DFT results

The (0 1 0) facet of yttrium scandium aluminum nitride Y2Sc3AlN6 in No. 12 (14.6 Å film) was studied in DFT (r2SCAN), where its IP equals 2.89 eV.

Within SevenNet-0 (machine-learned potential), the (1 1 0) facet of Fe-Mn compound FeMn in No. 221 (5.9 Å film) is found to have a specific surface energy of 1.51 J m⁻².